{"compound": "Ta3Mo3N4", "space_group": "P4mm", "method": "LAK", "density of states N(E) averaged over approximately E_F ± 0.2 eV [states/eV per atom]": 0.277}